Computed values

InRhU in P-62m; r²SCAN; computed Eg (H-filled): 0.00 eV